DFT results

Ta3Se2S4, 2D sheet, in the Mo3Se2S4 lattice
functional: DFT (PBEsol)
mean density of states in a window of roughly ±0.2 eV centred on E_F: 0.769 states/eV per atom

monoclinic PdNiGeSi (Pm, No. 6)
functional: DFT (PBEsol)
mean density of states in a window of roughly ±0.2 eV centred on E_F: 0.297 states/eV per atom

monoclinic NiAl2In (P2/m, No. 10), -2.4% isotropic strain within the (001) plane
functional: DFT (PBE)
remark: doubtful
mean density of states in a window of roughly ±0.2 eV centred on E_F: 0.294 states/eV per atom
strain-induced change in total energy: 7.376 meV/atom

cubic LiZrIr2 (Fm-3m, No. 225), P = 2 GPa
functional: DFT (PBE)
mean density of states in a window of roughly ±0.2 eV centred on E_F: 0.480 states/eV per atom
average Fermi velocity: 6.856 10⁵ m/s

trigonal Sn3SSe5 (P3m1, No. 156), in the Pt3SSe5 lattice
functional: optB88-vdW
mean density of states in a window of roughly ±0.2 eV centred on E_F: 0.178 states/eV per atom

D022 NbAl3 (I4/mmm, No. 139)
functional: PW91
mean density of states in a window of roughly ±0.2 eV centred on E_F: 0.135 states/eV per atom

Ti6BSi2 (P-62m), -0.8% biaxial strain in the (0001) plane
functional: DFT (PBE)
mean density of states in a window of roughly ±0.2 eV centred on E_F: 0.674 states/eV per atom
strain-induced change in total energy: 1.794 meV/atom
mean in-plane stress σ_∥ (positive = tensile): -2.433 GPa

PtNi3GeSi3 (Pm), at 4 GPa
functional: DFT (PBEsol)
mean density of states in a window of roughly ±0.2 eV centred on E_F: 0.289 states/eV per atom

trigonal CoPtCu (P3m1, No. 156)
functional: LAK
mean density of states in a window of roughly ±0.2 eV centred on E_F: 0.670 states/eV per atom
average Fermi velocity: 4.596 10⁵ m/s
spin polarisation near the Fermi level: -54.89 %
largest single-site spin moment (m_max): 2.152 Bohr magnetons

tetragonal YbTiWO6 (P4mm, No. 99)
functional: DFT (PBE)
mean density of states in a window of roughly ±0.2 eV centred on E_F: 0.744 states/eV per atom

KPdIn (F-43m), at 4.5 GPa
functional: PBE+SOC
mean density of states in a window of roughly ±0.2 eV centred on E_F: 0.500 states/eV per atom

B2 SrCd
functional: WC
mean density of states in a window of roughly ±0.2 eV centred on E_F: 0.748 states/eV per atom
average Fermi velocity: 5.529 10⁵ m/s

hexagonal close-packed W
functional: DFT (PBE)
mean density of states in a window of roughly ±0.2 eV centred on E_F: 0.986 states/eV per atom

cubic RbWO3 (Pm-3m, No. 221)
functional: r2SCAN meta-GGA
mean density of states in a window of roughly ±0.2 eV centred on E_F: 0.209 states/eV per atom

cubic CoAl (Pm-3m, No. 221), in the RhAl lattice
functional: DFT (PBE)
mean density of states in a window of roughly ±0.2 eV centred on E_F: 0.597 states/eV per atom
average Fermi velocity: 2.700 10⁵ m/s
arithmetic mean of the Voigt and Reuss shear moduli: 60.06 GPa
Hill-averaged Young's modulus: 145.4 GPa
single-crystal elastic constant C11: 132.5 GPa
single-crystal elastic constant C12: 59.22 GPa
experimental value: unstrained CoAl (B2, Pm-3m): Young's modulus = 294 GPa

MoP (P63/mmc)
functional: DFT (PBE)
mean density of states in a window of roughly ±0.2 eV centred on E_F: 0.449 states/eV per atom
average Fermi velocity: 5.751 10⁵ m/s